Simulation summary

| Crystal | Case | Functional | Remark | Electronic free energy vs. AbA BcB stacking (p = 3×10¹³ cm⁻²) [meV per unit cell] | Electronic free energy vs. AbA BcB stacking (p = 1×10¹³ cm⁻²) [meV per unit cell] | Electronic free energy vs. AbA BcB stacking (p = 0.3×10¹³ cm⁻²) [meV per unit cell] | Electronic free energy relative to AbA BcB stacking with no carriers [meV per unit cell] | F_el − F_el(AbA BcB) at 0.3×10¹³ electrons per cm² [meV per unit cell] | F_el − F_el(AbA BcB) at 1×10¹³ electrons per cm² [meV per unit cell] |
|---|---|---|---|---|---|---|---|---|---|
| parallel bilayer of MoSe2 on WSe2 midway between AbA BcB and AbA CaC stacking | sites lettered from the bottom, anions in capitals, strained to a common lattice, doped by two symmetric gates, carriers at 300 K, atoms held fixed | DFT (LDA) | not checked against measurements | 22.12 | 21.04 | 20.56 | 20.34 | 20.29 | 20.17 |
| parallel-stacked bilayer MoS2 at the midpoint of the sliding path from AbA BcB to AbA CaC | sites lettered from the bottom, anions in capitals, doped by two symmetric gates, carriers at 300 K, atoms held fixed | rev-vdW-DF2 | not checked against measurements | 17.36 | 16.66 | 16.35 | 16.21 | 16.23 | 16.24 |